Calculated properties

According to PBEsol+DMFT, Mn₂CoAl (F4̄3m) has a largest paramagnetic-state d-shell local moment at long times of 3.173 μB and a max. instantaneous d moment of 3.426 μB.
At the DFT (r2SCAN) level, O incorporated on the S sublattice (OS) in chalcopyrite AgGaS₂ (1 in 16) shows a unit cell dimension a of 5.724 Å, a c-axis lattice parameter of 10.21 Å, an avg. dopant–NN distance (4 neighbors) of 2.179 Å and a relative variation of the volume per atom of -2.758 %.
At the r2SCAN+D3(BJ) level, Y₃CuO₆ (110) (P1̄) (5.8 Å film) shows an electron affinity χ of 4.57 eV.
According to hybrid DFT (HSE06), the (110) surface of K2MnHgCl6 (P-1) (14.4 Å film) (remark: not the ground state) has an electron affinity χ of 3.69 eV.
According to PET-OMat-S (machine-learned potential), a neutral vacancy on the Ru sublattice (VRu) in Ba₂RuN₂ (I4/mmm) (25-atom cell, from the pure elements) (remark: doubtful: the cell isn't fully relaxed) has an E_form of 1.25 eV.
At the r2SCAN+D3(BJ) level, B1 ScSe shows a ΔE_f of -1.87 eV atom⁻¹.
According to r2SCAN+rVV10, a neutral P vacancy in σ-Ni2P2O7 (P21/c) (44-atom cell) (remark: not the ground state) has a total spin moment per cell of 17 μB and a largest local spin magnetic moment μ_spin of 1.769 μB.
According to hybrid DFT (HSE06), TiNiGe₂ (100) (P4/nmm) (3.7 Å film) has a calculated VBM–CBM gap of 0.00 eV.
According to DFT-PBEsol, neutral antisite As on the Si sublattice (AsSi) (site 1 of 2) in La₈Si₅As (I4̄) (28-atom cell) has a mean density of states in a window of roughly ±0.4 eV centred on E_F of 0.685 states/eV per atom.
According to PET-OMat-S (machine-learned potential), a neutral vacancy on the Co sublattice (VCo) (site 3 of 3) in Co₅Ge (Cmmm) (36-atom cell, Co-rich) has an E_form of 1.58 eV.
At the DFT (r2SCAN) level, the (100) surface of Pd8AgZn2 (C2/m) (6.5 Å film) shows a surface energy γ of 1.69 J m-2.
According to hybrid DFT (HSE06), GaPbIO₆ (P312) has a calculated E_g^dir of 3.729 eV.
At the DFT (r2SCAN) level, PtAuMg₂ (R3̄m) shows a V/N of 17.1 A^3/atom.
According to HSE12, a neutral Al vacancy (site 2 of 2) in Ti2NbRu6Al3 (C2/m) (24-atom cell) has a mean density of states in a window of roughly ±0.4 eV centred on E_F of 0.485 states/eV per atom.
According to r2SCAN+D3(BJ)-ATM, Zr₄InSiC₂ (P6̄m2) has a mean density of states in a window of roughly ±0.4 eV centred on E_F of 0.341 states/eV per atom.
According to LAK, P substituting for Se (next to 4 Zn) in MgZnSSe (Cm) (16.7% P) has a calculated largest energy gap near the Fermi level of 2.815 eV and a calculated energy gap between occupied and unoccupied states of 0.000 eV.